| crystal | symmetry | system | theory | result |
|---|---|---|---|---|
| InGaZnO4 | P2/m | Mg on Zn's site, Ga and Zn ordered in rows, charge 0, Cs symmetry | r2SCAN | average distance between the defect Mg atom and 4 neighboring O atoms 1.977 Å; total spin magnetic moment 0 Bohr magnetons |
| alpha-quartz SiO2 | - | point defect Mg(Si), q = -2, point group C2 | HSE06 at r2SCAN's lattice | average distance between the defect Mg atom and 4 neighboring O atoms 1.886 Å |
| wurtzite ZnO | P63mc | Mg on Zn's site, charge 0, C3v symmetry | r2SCAN | average distance between the defect Mg atom and 4 neighboring O atoms 1.959 Å; total spin magnetic moment 0 Bohr magnetons |